DFT results

Crystal; Symmetry; System; Method; Lowest zone-center optical phonon frequency (negative if imaginary) [cm-1]
ZnPbF6; R-3, rhombohedral; under uniaxial strain of +3% in the [1-100] direction, other dimensions fixed; r2SCAN; 113.4
Pt3Ag2Cu; P-3m1; +1% uniaxial strain along [11-20]; PBEsol; 34.61